Calculated properties

* a-InGaO (In:Ga = 3:1), In atom (neighbours O at 2.11, 2.12, 2.14, 2.17, 2.21 and 2.57 Å; nearest metal In at 3.22 Å; 2.6 Å from the defect) at interstitial H (charge +1; as a hydroxyl; nearest metals Ga at 2.4 Å, In at 2.6 Å, In at 2.7 Å, In at 2.8 Å and In at 3.1 Å): LAK ΔSCF on r2SCAN geometries (remark: not checked against measurements; a learned potential made the glass; without the cell's charged background, about 0.2 eV higher per unit of positive charge) XPS chemical shift ΔE$_{b}$ of the In 3d level relative to its mean in the defect-free film 0.25 eV
* the aqueous oxidation of the Si-Si bond of SiH2(OH)-SiH3 (a cluster model of silicon) by ClO⁻, 3 further explicit waters, etchant at 1 mol/L, one-step oxidation: ωB97M-V/SMD//B3LYP-D4 (remark: this method missed its lab check; the change with temperature is unreliable; only the oxidant's O transfer was searched, and its Cl transfer may be much faster) activation free energy at 80 °C (largest rise from the reactants or any earlier minimum) 47.3 kJ mol⁻¹, base-10 logarithm of the per-bond Eyring rate in s⁻¹ at 80 °C and an etchant concentration of 1 mol L⁻¹ 5.9
* Al$_{8}$SbAs$_{7}$ (space group F$\bar{4}$3m), Si$_{\mathrm{Al}}$ center, site 16e of an ordered alloy, neighbours 3×As and 1×Sb, ⟨d⟩ = 2.49 Å: DD-RSH-CAM + a hydrogenic model with r2SCAN's band mass (remark: this method missed its lab check) ε(0/1+) − E$_{v}$ 1.75 eV, donor ionization energy (0/1+) 0.03 eV
* Si-Si bond oxidation of SiF$_{3}$-Si(SiH$_{3}$)(GeH$_{3}$)$_{2}$ (SiGe cluster model) by peracetic acid in aqueous solution, 3 extra explicit H2O, [etchant] = 1 M, multistep oxidation pathway: ωB97M-V/SMD//B3LYP-D4 (remark: this method missed its lab check) activation free energy at 25 °C (largest rise from the reactants or any earlier minimum) 41.5 kJ mol⁻¹, base-10 logarithm of the per-bond Eyring rate in s⁻¹ at 25 °C and an etchant concentration of 1 mol L⁻¹ 5.5, per-bond log_10(k$_{TST}$/L mol⁻¹ s⁻¹) at 25 °C in the dilute limit 5.5
* As2Se3 (space group C2/m), interstitial Pt: G0W0@r2SCAN + r2SCAN+rVV10 relaxation energies (remark: a lower state may be missing; spin-orbit coupling matters here, and is left out; less sure for a partly filled d or f shell; a charge may not be stable; not converged with the cell's size; not checked against measurements) ε(2+/4+) − E$_{v}$ -0.08 eV
* O-modified W(110) (3.5 O nm⁻² added to the bare surface), recoil ejection of WO from the surface, kick along the outward normal to the group WO as a whole with ligands that it shared with its neighbours, which has 10 W-W and 2 O-W bonds to the surface and whose W lies 1.15 Å below the highest atom, 0.85 nm² cell at 0 K: PBEsol on r2SCAN geometries (remark: the same calculation in r2SCAN missed its lab check on differences between elements' cohesive energies) unrelaxed removal energy of neutral WO (all atoms fixed) 13.99 eV
* baddeleyite (zirconia), Ge$_{\mathrm{Zr}}$–Mg$_{\mathrm{Zr}}$ pair, charge -1, spin 1/2, about C1 symmetry, nucleus: Zr with 7 O at 2.09 to 2.21 Å, 3.12 Å from the atom with the most spin: HSE (remark: this charge is never the stable one; the isotropic part lacks core polarization) axial hyperfine parameter b of ⁹¹Zr (defined by A∥ = a + 2b) 0.23 MHz
* reaction of H$_{3}$O⁺(aq) with the SiO$_{2}$ model cluster Si(OSiH$_{3}$)(OH)$_{2}$-OSiH$_{3}$ that hydrolyzes the Si–O bond, cluster-continuum, 1 added explicit waters, etchant at 1 M, addition–elimination via an adduct: DLPNO-CCSD(T)/CBS//B3LYP-D4 plus ωB97M-V/SMD solvation (remark: this method missed its lab check; with so few waters the barrier may be far off) activation free energy at 25 °C (largest rise from the reactants or any earlier minimum) 83.4 kJ mol⁻¹, base-10 logarithm of the per-bond Eyring rate in s⁻¹ at 25 °C and an etchant concentration of 1 mol L⁻¹ -1.8
* interfacial boron interstitial in coincidence-matched CoSi$_{2}$(111)/Ti(0001) with the CoSi$_{2}$ slab terminated by Si, 0.86 nm² of interface per solute atom, supercell with 7:12 surface cells, rotation angle 10.9°, in-plane strains in Ti of -2.2% and -2.2%: r²SCAN (remark: not checked against measurements; an idealized interface, with no sites tried inside the Ti; the partner has distorted; it's nearly two separate defects in one place; the fracture surfaces are metastable; the host has moments that may be an artifact; the interface was relaxed in a higher electronic state; on the faces it's nearly two separate defects; the conductor would break within itself first) free-surface segregation energy from its most stable form, which pushes one Co off its site into an interstice, in bulk CoSi2 (negative if bound) (solute on the CoSi2 fracture surface) -0.75 eV
* silicon (100) surface in the 2×1 reconstruction with one hydrogen atom bonded to each dimer atom, surface Si atom (bonded to 4 Si, and to Cu of the adsorbate; 1.1 Å below the adsorbate-free surface's top heavy atom) beside the adsorbed product of the step Si-H* + Cu(acac)2 → Si-Cu(acac)* + Hacac, adsorbed at a surface density of 0.85 × 10¹⁴ per cm²: r2SCAN on r2SCAN+rVV10 geometries (remark: the product may have lower forms) ground-state partial charge on Si from Bader analysis -0.05 e, final-state Bader charge of Si, including the core-hole charge -1.35 e
* amorphous SiO2 of ordinary density, built by bond switching, reaction Si-O + H2 → Si-H + H-O of one molecule with one Si-O bond, at one 1.62 Å bond picked for a low transition state, with the attacked Si bonded to 4 O, and the leaving O to 2 Si at an angle of 122° to the bond: r2SCAN+rVV10 (remark: this method missed its lab check on reaction energies; the glass is a bond-switching model; the attacked bond doesn't fully break) reaction energy ΔE referenced to the isolated molecule and the bare glass, negative if favorable 1.01 eV
* C interstitial near the SiO$_{2}$/4H-SiC(1$\bar{1}$00) interface, 1.0 Å into the amorphous SiO2 from interface 2, bonded to 1 C + 3 Si at charge +2, bonded to 1 C + 2 Si at charge -2, Fermi level at the VBM of 4H-SiC, against graphite: HSE (remark: one site in one model; includes a wider rearrangement of the stack; the defect moves or rebonds away from this site; not converged with the cell's size; not checked against measurements) ΔE$_{f}$, charge state 0 1.16 eV
* polar orthorhombic ZrO$_{2}$ whose cation sites are 6.25% La and 6.25% Sc, with 3.12% of the O sites vacant to compensate, zero pressure, one Zr$_{28}$La$_{2}$Sc$_{2}$O$_{62}$ SQS: HSE06 on r2SCAN+rVV10 geometries (remark: not checked against measurements; a more distorted form of the stress-free polar phase is lower) calculated band-gap energy (counting any defect levels) 4.91 eV
* Si$_{4}$O$_{5}$N$_{2}$ on (001) silicon, Si atom (bonded to 4 Si at 2.37 to 2.43 Å; 2.9 Å from the defect's centre; 2.1 Å into the Si from the interface) at interstitial H (charge -1; 1.0 Å into the Si from the interface) in a stack: r2SCAN ΔSCF on HSE06 geometries (remark: atoms' shifts narrowly missed their lab check; one small model of the interface; a bond of the stack has broken; the frozen core made Si's shifts 12% too large in test molecules) Si 2p core-level shift relative to the mean binding energy inside defect-free Si -0.43 eV
* a-InZnO (In:Zn = 1:2), O atom (bonded to 2 In and 2 Zn at 2.06 to 2.13 Å), sample 6, generated by quenching, no defect introduced: r²SCAN (remark: such values missed their lab check; a learned potential made the glass) ¹⁷O quadrupolar coupling constant C_Q 1.75 MHz, electric-field-gradient (EFG) asymmetry η 0.87
* GaN(10$\bar{1}$0) (clean surface), surface N atom (bonded to 3 Ga, and to In of the adsorbate; level with the adsorbate-free surface's top heavy atom) beside intact adsorbed InMe3, adsorbed at a surface density of 1.01 × 10¹⁴ per cm²: HSE06 ΔSCF on r2SCAN+rVV10 geometries (remark: its lab check passed, but had no case like this; at best metastable, as a reacted form is lower) N 1s core ionization energy (relative to the vacuum level of the surface with no adsorbate, calibrated using one experimental peak) 401.63 eV, N 1s binding energy shift relative to the substrate peak -0.16 eV